ωB97M-V//ωB97X-D3(BJ) predicts that the gas-phase protolysis Cu(iPr-amd) + N2H4 → Cu(NH2NH) + HiPr-amd (HiPr-amd: N,N'-diisopropylacetamidine, iPr-amd: N,N'-diisopropylacetamidinate) (remark: this method missed its lab check on transition metals' reaction enthalpies) has an enthalpy of reaction at 298 K of 76.4 kJ/mol, a ΔG$_{r}$ at 1 bar and 100 °C of 68.9 kJ/mol, a ΔG$_{r}$ at 1 bar and 200 °C of 66.4 kJ/mol, a ΔG$_{r}$ at 1 bar and 300 °C of 63.8 kJ/mol and a ΔG$_{r}$ at 1 bar and 400 °C of 61.1 kJ/mol.
ωB97M-V//PBE0-D3(BJ) gives the gas-phase reaction Al(N(CH3)2)I2 → AlI2 + N(CH3)2 (remark: not checked against measurements) a reaction enthalpy at 298 K of 378.5 kJ/mol.
ωB97M-V//PBE0-D3(BJ) gives the gas-phase reaction AsI3 + H2O → AsI2(OH) + HI (remark: not checked against measurements) a reaction enthalpy at 298 K of 42.6 kJ/mol, a ΔG$_{r}$ at 298 K and 1 bar of 40 kJ/mol, a ΔG$_{r}$ at 500 K and 1 bar of 37 kJ/mol and a ΔG$_{r}$ at 700 K and 1 bar of 33 kJ/mol.
ωB97M-V//PBE0-D3(BJ) predicts that the gas-phase reaction SnH3(iPr) → SnH2 + C3H8 (remark: not checked against measurements) has a reaction enthalpy at 298 K of 49.4 kJ/mol, a ΔG$_{r}$ at 298 K and 1 bar of 6 kJ/mol, a ΔG$_{r}$ at 500 K and 1 bar of -23 kJ/mol and a ΔG$_{r}$ at 700 K and 1 bar of -51 kJ/mol.
ωB97M(2)//PBE0-D3(BJ) predicts that the gas-phase reaction TiCl3(NHiPr) → TiCl3(NH2) + propene (remark: not checked against measurements) has a reaction enthalpy at 298 K of 93.3 kJ/mol.
PW6B95-D3(BJ)//ωB97X-D3(BJ) predicts that the gas-phase ligand-exchange reaction WOF$_{4}$ + SiH$_{2}$Cl$_{2}$ → WOClF$_{3}$ + SiH$_{2}$ClF (remark: not checked against measurements) has an enthalpy of reaction at 298 K of -21.6 kJ/mol.
PBE0-D3(BJ) gives the gas-phase reaction POF3 → PF3 + O (remark: not checked against measurements) a reaction enthalpy at 298 K of 535.1 kJ/mol and a ΔS at 298 K and 1 bar of 148 J/(mol K).
r2SCAN-D4//PBE0-D3(BJ) gives the gas-phase reaction Hf(tBu)Cl3 → HfHCl3 + Me2C=CH2 (remark: not checked against measurements) a reaction enthalpy at 298 K of 118.8 kJ/mol.